DFT results

With LAK on r²SCAN geometries, we obtain for a Ga atom (bonded to 4 O; 3.10 Å from the defect) at an O vacancy holding one H (charge -1; as H on metal; the missing O was bonded to 1 In, 1 Ga and 1 Zn; nearest metals Ga at 1.8 Å, Zn at 1.9 Å, In at 2.6 Å, Ga at 2.8 Å and Ga at 3.4 Å) in amorphous InGaZnO4 of low density (5.53 g/cm³) (remark: such values missed their lab check; a learned potential made the glass; metals trap two of the electrons, and in HSE06 such forms are almost never as stable as charge +1) a quadrupole interaction constant C_Q of the ⁷¹Ga nucleus of 10.3 MHz.